| formula | space group | system | method | remark | highest Γ-point phonon frequency [cm-1] |
|---|---|---|---|---|---|
| Ga2TeSe | R3m | - | revPBE+D3(BJ) | without LO-TO splitting | 295 |
| CdCl2-type CoCl2 | #166 | +1.6% uniaxial strain along [11-20], other dimensions held | vdW-DF-cx | without LO-TO splitting | 269 |
| NbWSe4 | P-6m2 | - | DFT-LDA | without LO-TO splitting | 313 |
| PTaO4 | #63 | - | r2SCAN+D3(BJ)-ATM | without LO-TO splitting | 1082 |
| Mg5CdS3Te3 | #156 | - | PET-OMAD-S (machine-learned potential) | without LO-TO splitting | 366 |
| AlVLa2O6 | #123 | - | SevenNet-0 (machine-learned potential) | without LO-TO splitting | 662 |
| Co3Rh3WMo | #115 | - | SevenNet-0 (machine-learned potential) | without LO-TO splitting | 206 |
| cubic NbSrO3 | - | - | DFT (PBE) | without LO-TO splitting | 581 |